{"compound": "BiInSb2Te6", "space_group": "C2", "system": "C2 order with 58% unlike pairs", "method": "PET-OMAD-S (machine-learned potential)", "VRH shear modulus G [GPa]": 10.56, "Young's modulus (Voigt–Reuss–Hill average) [GPa]": 29.45, "max. Γ phonon freq. (computed cell) [cm^-1]": 140.0, "Voigt-Reuss-Hill Poisson ratio ν_VRH": 0.395, "polycrystalline longitudinal sound velocity [km s⁻¹]": 2.915, "speed of sound (shear waves, polycrystal) [km s⁻¹]": 1.216}